DFT results

V$_3$Ti$_3$Fe$_2$Li$_4$O$_{16}$ in No. 1 / r2SCAN+U / magnetisation: 0.21 T